First-principles data

zinc-blende InP in F-43m, Be<sub>In</sub>-P<sub>In</sub> associate, charge -1, atom: P with 3 In at 2.49 to 2.51 Å and 1 P at 2.85 Å, 2.9 Å from the defect | HSE06 ΔSCF on r²SCAN geometries (remark: such values missed their lab check, which had only other elements; one k-point can split like atoms by about 0.3 eV) | core-level P 2p binding-energy shift (relative to the perfect crystal): -1.06 eV
3C-GaP, Te<sub>P</sub>-V<sub>P</sub> associate, charge +2, atom: P with 4 Ga at 2.31 to 2.39 Å, 3.8 Å from the defect | HSE06 ΔSCF on r²SCAN geometries (remark: such values missed their lab check, which had only other elements; one k-point can split like atoms by about 0.3 eV) | core-level P 2p binding-energy shift (relative to the perfect crystal): 0.78 eV
HfSiO<sub>4</sub> in I4<sub>1</sub>/amd, N<sub>O</sub>-P<sub>Si</sub> associate, charge 0, atom: P with 1 N at 1.55 Å and 3 O at 1.57 to 1.58 Å, part of the defect | HSE06 ΔSCF on r²SCAN geometries (remark: such values missed their lab check, which had only other elements) | core-level P 2p binding-energy shift (relative to P on Si's site at charge +1): -1.49 eV